First-principles data

PET-OMat-S (machine-learned potential) gives CrFeCo2 in C2/m a ΔHf of 0.04 eV/atom.
HSE06 predicts that Mo substituting for Te in InSiTe3 in P-31m (1 in 18) has a calculated gap between the highest occupied and lowest unoccupied levels of 0.120 eV and a maximum local spin moment of 1.752 μB.
WC gives Co1 Cr1 Ta2 in P4/mmm a density of electronic states g(E) within roughly 0.4 eV on either side of the Fermi level of 0.928 states/eV per atom.
r2SCAN predicts that Ni8 P2 Sc1 in C2/m has a unit cell dimension a of 10.53 angstrom, a unit-cell edge length b of 3.599 angstrom, a cell parameter along the c axis of 8.364 angstrom, a theoretical density of 7.506 g cm⁻³, an average distance from each atom to its closest neighbor of 2.211 angstrom and a conventional-cell β of 126.4 degrees.